{"compound": "gas-phase insertion Si(CH3)3(N(CH3)2) + SiHCl → CH3N(CH3)Si(CH3)2SiHClCH3", "method": "ωB97X-D3(BJ)", "Hirshfeld charge on the less positive Si at the reaction site in the product [e]": 0.24, "Hirshfeld charge on the more positive Si at the reaction site in the product [e]": 0.31}